Computed values

Within HSE06 on r2SCAN geometries, Ir interstitial in a-HfAl2O5 (charge state 0, averaged over cells) (remark: not checked against measurements; a learned potential made the glass; a lower path may be missing; the glass settles at the lowest site, which raises the barrier) is found to have an effective migration barrier over 10 Å, measured from the lowest site of 2.61 eV.
Within r2SCAN+rVV10, the reaction CBr4(g) → CBr3* + Br* (dissociative adsorption; CBr3 goes to the As atom and Br to the In atom) at a threefold atom at the trench's edge and the dimer atom that it bears (bare In and bare As) on clean β2(2×4)-reconstructed InAs(001) (2.96 nm² slab cell) (remark: not checked against measurements) is found to have an adsorption energy before reaction, E(adsorbed) − E(separated) of -0.83 eV and a reaction energy relative to the separated reactants of -2.54 eV.
Co substituting on the Si site at the (211) twin interface in C11b-type WSi2 (one impurity atom per 0.85 nm²) was studied in r²SCAN (remark: not checked against measurements; may not be fully relaxed), where its solute-induced change in the work of separation per solute atom in the Rice-Wang model, lowest-energy site on either fracture surface (negative = embrittling) equals 1.38 eV, its change in ideal work of separation per area, solute in its most stable free-surface site on either side equals 0.26 J m-2 and its surface binding energy of the solute with respect to a substitutional site in bulk WSi2, most stable site on either fracture surface, negative for binding equals -0.69 eV.
the reaction Ru(CH2CHCHCH2)(PhEt)* → Ru(cyclo[C(CHCH3)CHCHCHCHCH])(CH2CHCHCH2)* + H* on Ru(0001) precovered with 7.5 NH per nm² (1.59 nm² cell, PhEt: ethylbenzene) was studied in optB88-vdW//rev-vdW-DF2 (remark: the same calculation in rev-vdW-DF2 missed its lab check on clean surfaces' barriers; the layer has a lower arrangement that the search missed), where its saddle-point energy with respect to the gaseous reactant equals -0.88 eV and its ΔΔE_TS (covered − clean, each vs. gas phase) equals 1.86 eV.
Within r2SCAN+rVV10//rev-vdW-DF2, the reaction SiH4* + F* → SiH3* + HF* on Si-terminated C54-TiSi2(111) precovered with 15.4 F per nm² (simulation cell of 1.36 nm² in the surface plane) (remark: the same calculation in rev-vdW-DF2 missed its lab check on clean surfaces' barriers; the surface itself rearranges; the layer rearranges into a lower form than its reference; the layer has a lower arrangement that the search missed; may include a further rebuilding of the surface; the products may have a lower form, or attract; a lower path may have been missed; the top lies below the separated reactants or products) is found to have an Ea,rev (from separately adsorbed products) of -0.26 eV.
SiH2I2 adsorbed on Si-terminated PtSi(011) (b < a < c) precovered with 15.8 Si nm⁻² (simulation cell of 1.58 nm² in the surface plane) was studied in r2SCAN+rVV10//rev-vdW-DF2 (remark: the same calculation in rev-vdW-DF2 missed its lab check on clean surfaces; the search may have missed a lower arrangement of the layer), where its adsorbate binding energy (negative = attractive) equals -0.62 eV.
monoclinic Hf0.5Zr0.5O2 (P21/c) alloyed with Y and V at 9.38% and 9.38% of the metal sites, respectively (fully relaxed, single Hf13Zr13Y3V3O64 SQS) was studied in HSE (remark: not checked against measurements), where its pseudocubic short-axis length equals 5.134 angstrom, its middle pseudocubic lattice parameter equals 5.157 angstrom and its longest pseudocubic lattice constant equals 5.372 angstrom.
The reaction SnCl3* → SnCl2* + Cl* (decomposition of an adsorbed fragment; the group's Cl moves to a surface Si atom that is three or more bonds from its site, and its Sn atom bonds to a surface Si atom that is three or more bonds from its site) at neighbouring atoms of two dimers in one row (Si-SnCl3 and Si-Cl) on otherwise clean silicon(001) with the 2×1 reconstruction (periodic cell with a 2.36 nm² cross section) was studied in HSE06-D3(BJ)//r2SCAN+rVV10 (remark: its electronic state is in doubt; its k-points omit Γ, so the gap may be too wide; the surface rearranged as it relaxed), where its calculated band gap Eg of the thin slab with surface states at the transition-state geometry equals 0.40 eV.
arsenic vacancy near the Al2O3/In0.5Ga0.5As(110) interface (7.1 Å from interface 1 toward the In0.5Ga0.5As bulk, top (110) In0.5Ga0.5As/Al2O3 boundary, bonds to 2 Ga + 2 In) was studied in HSE (remark: one site in one model), where its total spin magnetization in charge state -2 equals 1 μB, its shortest distance between neighbouring atoms across the vacancy, Ga-In, charge state -2 equals 2.75 angstrom and its largest local magnetic moment by Hirshfeld analysis, on In, charge state -2 equals 0.22 μB.
A vanadium substitutional on La in hexagonal lanthanum oxide (space group No. 164) (charge +1, spin 1/2, about Cs symmetry, nucleus: La with 7 O at 2.37 to 2.72 Å, 3.97 Å from the atom with the most spin, mean of 2 alike) was studied in PBEsol on HSE06 geometries, where its Voronoi spin population of the atom equals 0.005 electrons.
Within r²SCAN, C on Al's site next to C on Al's site in α-Al2O3 (space group R-3c) (charge +4, Ci symmetry, local vibrational mode: the 3rd highest of 6, shared by the defect's C and C) is found to have an E_kin(atom)/E_kin(mode) for the other of the two C atoms in the defect of 0.39, a fractional contribution of one of the defect's two carbon atoms to the kinetic energy of the mode of 0.36, a highest single-atom kinetic energy fraction of the mode among 4 O neighbors at 1.32 Å from the defect C atom of 0.06, a fraction of the mode's kinetic energy on an O atom 1.32 Å from the defect's C (2nd largest fraction among 4 such atoms) of 0.05, a KE(O)/KE(mode) for O at 1.32 Å from defect C (3rd highest ratio of 4 such atoms) of 0.05 and a 4th largest fractional contribution to the kinetic energy of the mode among the 4 oxygen atoms 1.32 Å from the defect's carbon atom of 0.05.
Within DD-RSH-CAM, Pt on Cd's site in wurtzite CdSe (space group P63mc) is found to have a nearest-neighbour distance dNN of Pt (neighbour: Se), charge +1 of 2.48 angstrom, a displacement of Pt from the lattice site in charge state +1 of 0.02 angstrom, a nearest-neighbour distance dNN of Pt (neighbour: Se), charge 0 of 2.51 angstrom, a displacement of Pt from the lattice site in charge state 0 of 0.24 angstrom, a nearest-neighbour distance dNN of Pt (neighbour: Se), charge -1 of 2.47 angstrom and a displacement of Pt from the lattice site in charge state -1 of 0.43 angstrom.
Bi on In's site in zinc-blende InP (space group F-43m) (neutral) was studied in r2SCAN + T-matrix (remark: not checked against measurements), where its lowest resonance frequency of phonon scattering from scattering phase shifts, sharp and broad resonances alike equals 1.5 THz.
An O atom (bonded to 1 In and 3 Zn; 3.35 Å from the defect) at an O vacancy (charge 0; the missing O was bonded to 4 Zn; nearest metals Zn at 1.6 Å, Zn at 1.7 Å, Zn at 1.8 Å, Zn at 1.8 Å and Ga at 3.5 Å) in amorphous In-Ga-Zn oxide (In:Ga:Zn = 1:1:4) was studied in r²SCAN (remark: such values missed their lab check; a learned potential made the glass), where its nuclear quadrupole coupling constant C_Q of ¹⁷O equals -2.80 MHz and its quadrupolar asymmetry equals 0.86.
Within LDA on r2SCAN+rVV10 geometries, a substrate-free Hf0.5Zr0.5O2 film with a thickness of 8 cation layers, cut parallel to the (011) plane of the polar Pca21 crystal (c-axis polarization, alternating hafnium and zirconium planes, NH3 uptake of 3 per 37 Å² per side) (remark: not checked against measurements; includes the effect of the field from its faces' net charge; the bare film is only metastable; it may have no barrier to the lower form; only metastable) is found to have a total-energy change on adsorption per NH3 added to the pristine slab (negative if stabilizing) of -1.329 eV.
Within r2SCAN on HSE06 geometries, a Mo substitutional on Si in beta-silicon carbide (3C polytype, charge +1, spin 1/2, about D2d symmetry, nucleus: Si with 4 C at 1.88 to 1.89 Å, 4.36 Å from the atom with the most spin, mean of 4 alike) is found to have a Voronoi spin population of the atom of 0.000 electrons.
IrCl3 adsorbed on silicon-terminated IrSi(011) (lattice axes b < a < c) with a precoverage of 7.6 Cl per nm² (simulation cell of 1.57 nm² in the surface plane) was studied in rev-vdW-DF2 (remark: this method missed its lab check on clean surfaces; the layer rearranges into a higher form than its reference, and a lower one may exist; an adsorbed state may be short-lived), where its adsorbate binding energy (negative = attractive) equals -2.68 eV.
A Zn atom (bonded to 4 O at 1.95 to 2.04 Å) in amorphous In-Zn oxide (In:Zn = 1:1) (defect-free, quenched sample 5) was studied in HSE06 on r2SCAN geometries (remark: such values missed their lab check; a learned potential made the glass), where its C_Q(⁶⁷Zn) equals 17.7 MHz.
Within GGA-PBEsol, scandium-doped Hf0.5Zr0.5O2 in the polar Pca2_1 phase, Sc on 12.5% of cation sites with compensating V_O on 3.12% of O sites ((111) film, -2% biaxial strain, Hf14Zr14Sc4O62 SQS cell, homogeneous polarization switching via the tetragonal phase) (remark: the same calculation in r2SCAN+rVV10 missed its lab check; the polar phase is strongly distorted; real films switch at far lower fields) is found to have an intrinsic coercive field from the maximum slope of the switching path, forward of 4.4 MV/cm and a backward intrinsic coercive field (maximum-slope estimate from the switching path) of 3.3 MV/cm.
the reactant complex of the gas-phase ligand exchange HfH(CH3O)3 + BH3 → HfH2(CH3O)2 + BH2OCH3 (singlet) was studied in ωB97X-D3(BJ), where its S_rel (298 K, 1 bar, separated reactants as zero) equals -153.9 J/(mol K), its internuclear distance R(Hf–B) of the additional bond between the two reactant fragments equals 2.34 angstrom, its Mayer bond order of the extra hafnium–boron bond connecting the two reactant fragments equals 0.50, its internuclear distance R(Hf–H) of the additional bond between the two reactant fragments equals 2.19 angstrom, its Mayer bond order of the extra hafnium–hydrogen bond connecting the two reactant fragments equals 0.23 and its internuclear distance R(H–B) of the additional bond between the two reactant fragments equals 1.25 angstrom.
A Ga atom (bonded to 4 O; to 5 O without the defect; 2.35 Å from the defect) at an O vacancy (charge 0; the missing O was bonded to 3 Ga; nearest metals Ga at 1.5 Å, Ga at 1.5 Å, Ga at 2.4 Å, Ga at 2.9 Å and Ga at 3.3 Å) in amorphous GaZnO_x (Ga/Zn = 5/1) was studied in HSE06 on r2SCAN geometries (remark: such values missed their lab check; a learned potential made the glass), where its ⁷¹Ga quadrupole coupling constant (C_Q) equals 27.1 MHz.
a near-interface Ga dangling bond with three N back-bonds at SiO2 on both polar faces of Al0.25Ga0.75N (0.6 Å into the Al0.25Ga0.75N from interface 1, the metal face, (0001), of Al0.25Ga0.75N against SiO2, total charge 0, reaction: Ga-H + H′2 → Ga-H′ + HH′) was studied in HSE (remark: one path at one site in one model; more than one step, with one saddle converged; not checked against measurements), where its activation energy of the forward reaction equals 0.57 eV and its ETS − EFS equals 0.57 eV.
A Fe substitutional on Ga paired with a F substitutional on O in β-gallium oxide (charge 0, spin 2, on the O site with 3 Ga at a mean 1.91 Å and the Ga site with 6 O at a mean 2.00 Å, about C1 symmetry, nucleus: O with 3 Ga at 1.86 to 2.01 Å and 1 Fe at 2.19 Å, 2.19 Å from the atom with the most spin, mean of 2 alike) was studied in r2SCAN on HSE06 geometries, where its Voronoi spin population of the atom equals 0.048 electrons.
the reaction N2H4* → 2 NH2* on Mo(321) precovered with 10.8 F per nm² (1.11 nm² cell) was studied in rev-vdW-DF2, where its nitrogen–nitrogen distance in the transition structure (bond being broken) equals 1.93 angstrom, its magnitude of the imaginary vibrational wavenumber at the saddle point, slab kept rigid equals 505 cm-1, its Q_ads^TS (Bader, net) equals -0.15 e and its ZPE(TS) − ZPE(reactant state) equals -0.13 eV.
adsorbed SiClN(CH3)2 on Co/Si-terminated CoSi2(110) was studied in optB88-vdW//rev-vdW-DF2 (remark: the same calculation in rev-vdW-DF2 missed its lab check), where its formation energy against CH4(g), NH3(g), SiH4(g), HCl(g) and H2(g) equals -0.43 eV.
GaS multilayer (N = 4) with stacking sequence (AbbA)(BaaB)(AccA)(CaaC) (atomic planes listed from the bottom, A/B/C for anions and a/b/c for cations) was studied in optB86b-vdW (remark: not checked against measurements; this method probably binds layers somewhat too strongly), where its interlayer binding energy per interface equals 19.19 meV/Å².
Within harmonic transition-state theory on rev-vdW-DF2, CH3CH2OH* dissociation to CH3CHOH* + H* on F/Rh(111) with 9.9 F atoms/nm² (simulation cell of 1.01 nm² in the surface plane) (remark: this method missed its lab check on clean surfaces' barriers) is found to have a log10 kf(200 °C) in s⁻¹ of 4.0, a log10 kf(300 °C) in s⁻¹ of 5.5 and a log10 kf(400 °C) in s⁻¹ of 6.5.
Within r²SCAN, BeSe (space group F-43m) (in tension along [110], other stresses relaxed) is found to have a minimum eigenvalue of the acoustic tensor at 20% tensile strain of 0.3 GPa.
Within r2SCAN-D4//ωB97X-D3(BJ), gaseous Cu(MeCp)2 (name: bis(methylcyclopentadienyl)copper) (remark: not checked against measurements; a ground state's spin is unsure) is found to have an adiabatic ionization energy of 6.27 eV.
A C vacancy paired with a substitutional Si impurity in carbon (space group No. 227) (charge -1, spin 1/2, about C2h symmetry, nucleus: Si with 6 C at 1.95 to 1.98 Å, part of the defect, 1.98 Å from the atom with the most spin) was studied in PBEsol on HSE06 geometries (remark: the isotropic part lacks core polarization), where its isotropic HFCC of ²⁹Si equals 34.1 MHz and its ²⁹Si anisotropic HFCC A_aniso (A∥ = A_iso + 2A_aniso) equals -0.92 MHz.
An O atom (neighbours Ga at 1.84 Å (which has 4 O), Ga at 1.87 Å (4 O), Ga at 1.88 Å (4 O); 2.55 Å from the defect) at an O vacancy (charge 0; the missing O was bonded to 3 Ga; nearest metals Ga at 1.4 Å, Ga at 1.7 Å, Ga at 2.4 Å, Ga at 3.5 Å and In at 3.6 Å) in amorphous oxide with a metal composition of In:Ga:Zn = 1:4:1 was studied in HSE06 ΔSCF on r2SCAN geometries (remark: not checked against measurements; a learned potential made the glass), where its O 1s binding energy relative to the average for oxygen in the defect-free film equals 0.94 eV.
yttrium-doped HfO2 in the polar Pca2_1 phase, Y on 12.5% of cation sites with compensating V_O on 3.12% of O sites ((001) layer strained biaxially by -2%, random alloy modelled by a single Hf28Y4O62 SQS, no domain walls, long axis as 1 and polarization direction as 3, fluorite taken as the nonpolar reference) was studied in r2SCAN+rVV10 (remark: not checked against measurements), where its elastic tensor component C44 equals 81 GPa, its elastic tensor component C55 equals 76 GPa and its elastic tensor component C66 equals 117 GPa.